Calculated properties

DD-PBE0 predicts that H interstitial defect in amorphous SnO$_2$ (S3 (156-atom structural model)) (remark: a learned potential made the glass; the activation energy is too high, to judge by measurements on In-Ga-Zn oxides) has a percolation threshold energy for long-range hopping above the most stable site, charge state +1 of 1.21 eV.